DFT results

crystal  space group  system  theory  remark  result
monoclinic Hf3 Se4 Te2  C2/m, no. 12  -  DFT-LDA  -  density of states within about 0.2 eV of the Fermi energy 0.136 states/eV per atom
hexagonal Cu2 Ge1 La2 Sn1  P-6m2, no. 187  -  HSE06 hybrid DFT  doubtful: the average over energy may be far from the value at the Fermi level itself, and can even change the other way  density of states within about 0.2 eV of the Fermi energy 0.210 states/eV per atom
AlLa2Y  P4mm  -  TPSS  -  density of states within about 0.2 eV of the Fermi energy 1.126 states/eV per atom; average Fermi velocity 2.714 10⁵ m/s
Y2ZnSi  Amm2  on the lattice of Y2ZnAl  r²SCAN+SOC  -  density of states within about 0.2 eV of the Fermi energy 1.020 states/eV per atom; average Fermi velocity 2.669 10⁵ m/s
trigonal O1 Sn2  P-3m1, no. 164  -  r2SCAN meta-GGA  -  density of states within about 0.2 eV of the Fermi energy 0.361 states/eV per atom; average Fermi velocity 10.43 10⁵ m/s
NbW2Si6  C222  -  DFT-LDA  -  density of states within about 0.2 eV of the Fermi energy 0.251 states/eV per atom
tetragonal Ge2 Nb1  I4/mmm, no. 139  -  optB88-vdW  -  density of states within about 0.2 eV of the Fermi energy 0.344 states/eV per atom; average Fermi velocity 6.543 10⁵ m/s; G$_{VRH}$ 98.74 GPa; isotropic Young's modulus in the Voigt–Reuss–Hill (VRH) scheme 233.6 GPa; elastic stiffness c11 200.1 GPa; elastic stiffness c12 101.3 GPa
monoclinic C2 Ta1 Ti2 V1  Cm, no. 8  -  r²SCAN+SOC  -  density of states within about 0.2 eV of the Fermi energy 0.711 states/eV per atom
cubic Ag1 Rh1 Y1 Zn1  F-43m, no. 216  -  PBEsol+SOC  -  density of states within about 0.2 eV of the Fermi energy 0.578 states/eV per atom; average Fermi velocity 5.476 10⁵ m/s
cubic BaMoO$_3$  -  -1% uniaxial strain along [111]  HSE12s+SOC  -  density of states within about 0.2 eV of the Fermi energy 0.324 states/eV per atom; strain energy 0.756 meV per atom; uniaxial tensile stress (negative in compression) -2.115 GPa
rhombohedral Ga1 In1 S1 Se1  R3m, no. 160  on the lattice of ScInSSe  WC  -  density of states within about 0.2 eV of the Fermi energy 0.131 states/eV per atom
tetragonal In1 Sc1 Zr1  I4mm, no. 107  -  HSE06 hybrid DFT  -  density of states within about 0.2 eV of the Fermi energy 0.491 states/eV per atom; average Fermi velocity 4.706 10⁵ m/s
tetragonal Rh5 Ru1  P4/mmm, no. 123  -  DFT-LDA  -  density of states within about 0.2 eV of the Fermi energy 1.194 states/eV per atom
tetragonal Al1 Sc2 Zr1  P4/mmm, no. 123  -  WC  -  density of states within about 0.2 eV of the Fermi energy 0.930 states/eV per atom; average Fermi velocity 2.847 10⁵ m/s
WCo2Ni  I4/mmm  -  HSE06 hybrid DFT  -  density of states within about 0.2 eV of the Fermi energy 0.518 states/eV per atom; average Fermi velocity 4.624 10⁵ m/s
tetragonal ordered Nb$_{0.5}$Ta$_{0.5}$Al$_3$  P4/mmm, no. 123  -  r2SCAN meta-GGA  doubtful: the average over energy may be far from the value at the Fermi level itself, and can even change the other way  density of states within about 0.2 eV of the Fermi energy 0.126 states/eV per atom